Computed values

| crystal | symmetry | method | result |
|---|---|---|---|
| C4H8N2O6U | C2/c | r²SCAN+rVV10 | shortest N–H bond length 1.02 Å; shortest H–C bond length 1.09 Å; shortest C–O bond length 1.28 Å; shortest N–O bond length 1.35 Å; shortest U–O bond length 1.78 Å |
| K3Mg2S6U | C2/m, No. 12 | DFT (r2SCAN) | electron effective mass along a direction 2° from [100] 6.4 mₑ; me* along b 6.4 mₑ; effective mass of electrons at an angle of 2° to the normal of the ab plane 12 mₑ |
| Al4AuCa2Zn3 | P-4m2, No. 115 | DFT (r2SCAN) | enthalpy of formation -0.38 eV per atom |
| F9PdPt2 | C2, No. 5 | r²SCAN shifted to the HSE06 gap | calculated absorption onset relative to the band gap 0.03 eV; direct absorption edge (α = 10 μm⁻¹) 1.16 eV; α_dir(589 nm) 26 per μm; ideal solar cell efficiency η (thickness L = 0.5 μm, direct absorption) 31.9 % |
| La3Fe4CmO12 | Pm, No. 6 | r²SCAN+U | calculated E_gap 2.64 eV |
| FeP2RuY | I-4m2, No. 119 | DFT (r2SCAN) | mean atoms-in-molecules (AIM) charge on Y 1.74 e; mean atoms-in-molecules (AIM) charge on Fe 0.12 e; mean atoms-in-molecules (AIM) charge on Ru -0.42 e; mean atoms-in-molecules (AIM) charge on P -0.72 e |
| RhSc3Y | Pmmn, No. 59 | DFT (r2SCAN) | interband ε2 at 3 eV 12; interband ε2 at 5 eV 6.9 |
| CoPt4Zn | P4/mmm, No. 123 | DFT (r2SCAN) | enthalpy of formation -0.29 eV per atom |